Simulation summary

NiCu3 (Pm-3m) by DFT (r2SCAN) → calculated density 9.30 g/cm³, decomposition energy (negative if stable) 32 meV per atom, E_coh per atom 4.05 eV/atom, N(EF) 0.47 per eV per atom